Within r²SCAN+rVV10, Y in place of Hf paired with a vacancy of O at the 180° domain wall on (100) in polar orthorhombic (Pca21) HfO2 (with the tetragonal pattern kept and the polar layers in register, charge +1, defect at (0, 0, 0) and (0.25, -0.25, 0.25) of the non-polar parent's cell, 3-fold O site, one defect per 51 Å² of wall) (remark: not checked against measurements; the defect changes its form as the wall passes; a layer can be half reversed, so the wall's places are only nominal; the wall slides freely from some places; the fixed cell favours places midway through a step; the wall is held partway through a step, so it depends on the defects' spacing; uncorrected for its images' field, which can attract the wall) is found to have a binding energy to the wall (positive if they attract) of 0.565 eV. Within r²SCAN+rVV10, Sc in place of Al paired with Sc in place of Al at the 180° domain wall on (21-30) in wurtzite AlN (an IDB* with a kink every 2½ cells, whose step moves those kinks, charge 0, defect at (0.333, 0.667, 0) and (-0.667, 0.667, 0) of the non-polar parent's cell, one defect per 82 Å² of wall) (remark: not checked against measurements) is found to have a binding energy to the wall (positive if they attract) of 0.070 eV and a size of its energy difference between the two domains of 0.000 eV. Within LDA on r²SCAN+rVV10 geometries, Sc substituting for Li at a (11-20)-oriented 180° domain wall in R3c LiNbO3 (Y wall, defect charged +2, at (0.25, 0.25, 0.25) of the rhombohedral cell of the unpolarized parent, 82 Å² of wall for each defect) (remark: not checked against measurements; uncorrected for its images' field, which can attract the wall) is found to have a binding energy to the wall (positive if they attract) of 0.019 eV and a size of its energy difference between the two domains of 0.002 eV. B_Al at the 180° domain wall parallel to (11-20) in hexagonal wurtzite AlN (IDB in the armchair configuration, defect charge q = 0, DW area of 107 Å² per defect) was studied in LDA on r²SCAN+rVV10 geometries (remark: not checked against measurements), where its binding energy to the wall (positive if they attract) equals 0.191 eV and its size of its energy difference between the two domains equals 0.001 eV. Within LDA on r²SCAN+rVV10 geometries, Al substituting for Hf paired with an O vacancy at the 180° domain wall on (010) in polar orthorhombic (Pca2₁) HfO2 (Pbca-type DW (tetragonal-mode reversal, no polar-layer shift), charge state +1, complex at (0, 0, 0) and (0.25, -0.25, 0.25) of the nonpolar parent, 3-coordinate O site, 53 Å² of DW per complex) (remark: not checked against measurements; uncorrected for its images' field, which can attract the wall) is found to have a binding energy to the wall (positive if they attract) of -0.002 eV and a size of its energy difference between the two domains of 0.266 eV. Within HSE06 on r²SCAN+rVV10 geometries, Mg in place of Al at the 180° domain wall on (10-10) in wurtzite AlN (the zigzag inversion boundary IDB*, at +2% biaxial strain across the polar axis, charge -1, one defect per 93 Å² of wall) (remark: not checked against measurements; uncorrected for its images' field, which can attract the wall) is found to have a binding energy to the wall (positive if they attract) of 0.112 eV and a size of its energy difference between the two domains of 0.000 eV. substitutional Zr_Hf defect at the (010) 180° domain wall of Pca2_1 Hf0.5Zr0.5O2 (defect in charge state 0 at (0, 0, 0) of the nonpolar parent phase's cell, one per 53 Å² of wall, cations ordered in alternate (001) layers, tetragonal pattern conserved, polar layers in registry) was studied in PBEsol on r²SCAN+rVV10 geometries (remark: not checked against measurements), where its binding energy to the wall (positive if they attract) equals 0.019 eV and its size of its energy difference between the two domains equals 0.000 eV. a vacant O site at the 180° domain wall lying in the (010) plane of the polar o-phase (Pca2₁) of HfO2 (with the tetragonal pattern kept and the polar layers in register, at -1% biaxial strain across the polar axis, charge +2, defect at (0.25, 0.25, 0.25) of the non-polar parent's cell, 4-fold O site, one defect per 53 Å² of wall) was studied in HSE06 on r²SCAN+rVV10 geometries (remark: not checked against measurements; the wall slides freely from some places; the wall is held partway through a step, so it depends on the defects' spacing; uncorrected for its images' field, which can attract the wall), where its binding energy to the wall (positive if they attract) equals 0.824 eV. Within LDA on r²SCAN+rVV10 geometries, F in place of O at the 180° domain wall on (11-20) in R3c LiNbO3 (the Y wall, charge +1, defect at (0.875, 0.25, 0.625) of the non-polar parent's rhombohedral cell, one defect per 82 Å² of wall) (remark: not checked against measurements; uncorrected for its images' field, which can attract the wall) is found to have a binding energy to the wall (positive if they attract) of 0.053 eV and a size of its energy difference between the two domains of 0.002 eV. Within LDA on r²SCAN+rVV10 geometries, Hf in place of Al at the 180° domain wall on (10-10) in wurtzite AlN (the zigzag inversion boundary IDB*, charge +1, one defect per 93 Å² of wall) (remark: not checked against measurements; uncorrected for its images' field, which can attract the wall) is found to have a binding energy to the wall (positive if they attract) of 0.032 eV and a size of its energy difference between the two domains of 0.000 eV. Within HSE06 on r²SCAN+rVV10 geometries, substitutional Yb_Hf defect at the (010) 180° domain wall of Pca2_1 Hf0.5Zr0.5O2 (Pbca-like DW, reversed tetragonal mode, in-register polar layers, c-layered cations, q = -1, defect at nonpolar parent position (0, 0, 0), A_DW = 53 Å² per defect) (remark: not checked against measurements; uncorrected for its images' field, which can attract the wall) is found to have a binding energy to the wall (positive if they attract) of 0.043 eV and a size of its energy difference between the two domains of 0.000 eV. F in place of O at the 180° domain wall on (010) in polar orthorhombic (Pca21) HfO2 (with the tetragonal pattern reversed and the polar layers in register, which is locally Pbca, charge +1, defect at (0.25, 0.25, 0.25) of the non-polar parent's cell, 4-fold O site, one defect per 53 Å² of wall) was studied in r²SCAN+rVV10 (remark: not checked against measurements; uncorrected for its images' field, which can attract the wall), where its binding energy to the wall (positive if they attract) equals 0.000 eV and its size of its energy difference between the two domains equals 0.000 eV. Within LDA on r²SCAN+rVV10 geometries, a vacancy of O at the 180° domain wall on (010) in polar orthorhombic (Pca21) ZrO2 (with the tetragonal pattern reversed and the polar layers in register, which is locally Pbca, charge 0, defect at (0.25, 0.25, 0.25) of the non-polar parent's cell, 4-fold O site, one defect per 54 Å² of wall) (remark: not checked against measurements) is found to have a binding energy to the wall (positive if they attract) of 0.026 eV and a size of its energy difference between the two domains of 0.001 eV. Within r²SCAN+rVV10, the Mg_Ga–Hf_Ga defect pair at the (10-10) 180° domain wall in wurtzite GaN (m-plane IDB*, defect in the 0 charge state at (0.333, 0.667, 0) + (-0.333, 0.333, -0.5), nonpolar parent setting, areal density 1/(99 Å²)) (remark: not checked against measurements; a deeper place may be missing) is found to have a binding energy to the wall (positive if they attract) of 0.106 eV. Within LDA on r²SCAN+rVV10 geometries, W replacing Ti at the 180° (100) DW in tetragonal-phase BaTiO3 (a, b lattice-matched to SrTiO3, defect charge +2 e, position (0.5, 0.5, 0.5) in fractions of the non-polar parent unit cell, 1 defect/65 Å² of domain wall) (remark: not checked against measurements; uncorrected for its images' field, which can attract the wall) is found to have a binding energy to the wall (positive if they attract) of 0.002 eV and a size of its energy difference between the two domains of 0.000 eV. Y substituting for Zr paired with an O vacancy at the 180° domain wall on (100) in polar orthorhombic (Pca2₁) ZrO2 (with the tetragonal pattern reversed and the polar layers in register, charge +1, defect at (0, 0, 0) and (-0.25, -0.25, 0.25) of the non-polar parent's cell, 3-fold O site, one defect per 51 Å² of wall) was studied in r²SCAN+rVV10 (remark: not checked against measurements; the wall slides freely from some places; the wall is held partway through a step, so it depends on the defects' spacing; uncorrected for its images' field, which can attract the wall), where its binding energy to the wall (positive if they attract) equals 1.044 eV. substitutional N_O defect at the (010) 180° domain wall of Pca2_1 Hf0.5Zr0.5O2 (with the tetragonal pattern reversed and the polar layers in register, which is locally Pbca, cations ordered in planes that alternate along c, charge -1, defect at (0.25, 0.75, 0.25) of the non-polar parent's cell, 3-fold O site, one defect per 53 Å² of wall) was studied in r²SCAN+rVV10 (remark: not checked against measurements; uncorrected for its images' field, which can attract the wall), where its binding energy to the wall (positive if they attract) equals 0.046 eV and its size of its energy difference between the two domains equals 0.000 eV. La in place of Zr paired with a vacancy of O at the 180° domain wall on (100) in polar orthorhombic (Pca21) ZrO2 (with the tetragonal pattern reversed and the polar layers in register, charge +1, defect at (0, 0, 0) and (0.25, -0.25, 0.25) of the non-polar parent's cell, 3-fold O site, one defect per 51 Å² of wall) was studied in LDA on r²SCAN+rVV10 geometries (remark: not checked against measurements; the wall slides freely from some places; uncorrected for its images' field, which can attract the wall), where its binding energy to the wall (positive if they attract) equals 1.277 eV. Hf-site Si at the (011) head-to-tail 90° domain boundary in ferroelectric Pca21 HfO2 (b–c exchange twin via (a,c,b), q = 0, defect at x = 0, y = 0, z = 0 in the non-polar parent cell, areal defect density on the wall 1/(74 Å²)) was studied in PBEsol on r²SCAN+rVV10 geometries (remark: not checked against measurements; the wall slides freely from some places), where its binding energy to the wall (positive if they attract) equals 0.483 eV. Within r²SCAN on r²SCAN+rVV10 geometries, H_i• bound to lattice oxygen at the (11-20) 180° domain boundary of wurtzite ZnO (IDB in the armchair configuration, defect charge q = +1, DW area of 116 Å² per defect) (remark: not checked against measurements; the defect partly reverses its neighbours; uncorrected for its images' field, which can attract the wall) is found to have a binding energy to the wall (positive if they attract) of 0.326 eV and a size of its energy difference between the two domains of 0.000 eV. Within r²SCAN+rVV10, Sn substituting for Nb at a (11-20)-oriented 180° domain wall in R3c LiNbO3 (Y wall, defect charged -1, at (0.5, 0.5, 0.5) of the rhombohedral cell of the unpolarized parent, 82 Å² of wall for each defect) (remark: not checked against measurements; uncorrected for its images' field, which can attract the wall) is found to have a binding energy to the wall (positive if they attract) of 0.165 eV and a size of its energy difference between the two domains of 0.001 eV. Within r²SCAN+rVV10, Yb_Al at the 180° domain wall parallel to (10-10) in hexagonal wurtzite AlN (IDB* (zigzag) domain wall, total defect charge q = 0, one per 93 Å² of wall area) (remark: not checked against measurements) is found to have a binding energy to the wall (positive if they attract) of 0.038 eV and a size of its energy difference between the two domains of 0.000 eV. Within r²SCAN+rVV10, Sr substituting for Hf paired with an O vacancy at the 180° domain wall on (010) in polar orthorhombic (Pca2₁) Hf0.5Zr0.5O2 (with the tetragonal pattern reversed and the polar layers in register, which is locally Pbca, cations ordered in planes that alternate along c, charge 0, defect at (0, 0, 0) and (0.25, -0.25, 0.25) of the non-polar parent's cell, 3-fold O site, one defect per 53 Å² of wall) (remark: not checked against measurements) is found to have a binding energy to the wall (positive if they attract) of 0.121 eV and a size of its energy difference between the two domains of 0.000 eV. Within r²SCAN+rVV10, Y_Al at the 180° domain wall parallel to (10-10) in hexagonal wurtzite AlN (zigzag IDB* under +2% biaxial strain normal to the polar axis, one defect in charge state 0 per 93 Å² of boundary) (remark: not checked against measurements) is found to have a binding energy to the wall (positive if they attract) of 0.148 eV and a size of its energy difference between the two domains of 0.000 eV. Within LDA on r²SCAN+rVV10 geometries, Al substituting for Hf paired with an O vacancy at the 180° domain wall on (100) in polar orthorhombic (Pca2₁) Hf0.5Zr0.5O2 (tetragonal pattern maintained, in-register polar layers, cation planes alternating along the c axis, defect charge +1, sites (0, 0, 0) and (0.25, -0.25, -0.25) in nonpolar parent coordinates, O site with CN = 3, DW area per defect 51 Å²) (remark: not checked against measurements; the wall slides freely from some places; the fixed cell favours places midway through a step; the wall is held partway through a step, so it depends on the defects' spacing; uncorrected for its images' field, which can attract the wall) is found to have a binding energy to the wall (positive if they attract) of 0.474 eV. Within LDA on r²SCAN+rVV10 geometries, a missing Ga atom at the 180° domain boundary on (10-10) in wurtzite-phase GaN (IDB* (zigzag) domain wall, total defect charge q = -3, one per 99 Å² of wall area) (remark: not checked against measurements; uncorrected for its images' field, which can attract the wall) is found to have a binding energy to the wall (positive if they attract) of 0.640 eV and a size of its energy difference between the two domains of 0.000 eV. Within r²SCAN+rVV10, Ge_Al at the 180° domain wall parallel to (10-10) in hexagonal wurtzite AlN (IDB* (zigzag) domain wall, total defect charge q = +1, one per 93 Å² of wall area) (remark: not checked against measurements; uncorrected for its images' field, which can attract the wall) is found to have a binding energy to the wall (positive if they attract) of 0.017 eV and a size of its energy difference between the two domains of 0.000 eV. substitutional Gd_Hf defect at the (010) 180° domain wall of Pca2_1 Hf0.5Zr0.5O2 (Pbca-like DW, reversed tetragonal mode, in-register polar layers, c-layered cations, q = -1, defect at nonpolar parent position (0, 0, 0), A_DW = 53 Å² per defect) was studied in PBEsol on r²SCAN+rVV10 geometries (remark: not checked against measurements; uncorrected for its images' field, which can attract the wall), where its binding energy to the wall (positive if they attract) equals 0.048 eV and its size of its energy difference between the two domains equals 0.000 eV. Within HSE06 on r²SCAN+rVV10 geometries, W in place of Zr at the 180° domain wall on (010) in polar orthorhombic (Pca21) ZrO2 (with the tetragonal pattern reversed and the polar layers in register, which is locally Pbca, charge +2, defect at (0, 0, 0) of the non-polar parent's cell, one defect per 54 Å² of wall) (remark: not checked against measurements; uncorrected for its images' field, which can attract the wall) is found to have a binding energy to the wall (positive if they attract) of -0.012 eV and a size of its energy difference between the two domains of 0.001 eV. Within HSE06 on r²SCAN+rVV10 geometries, Al_Zn at the 180° domain wall parallel to (10-10) in hexagonal wurtzite ZnO (IDB* (zigzag) domain wall, total defect charge q = +1, one per 101 Å² of wall area) (remark: not checked against measurements; uncorrected for its images' field, which can attract the wall) is found to have a binding energy to the wall (positive if they attract) of 0.117 eV and a size of its energy difference between the two domains of 0.001 eV. Within PBEsol on r²SCAN+rVV10 geometries, N replacing O at the 180° (100) DW in tetragonal-phase PbTiO3 (a, b lattice-matched to SrTiO3, defect charge -1 e, position (0, 0.5, 0.5) in fractions of the non-polar parent unit cell, 1 defect/65 Å² of domain wall) (remark: not checked against measurements; uncorrected for its images' field, which can attract the wall) is found to have a binding energy to the wall (positive if they attract) of 0.040 eV and a size of its energy difference between the two domains of 0.001 eV.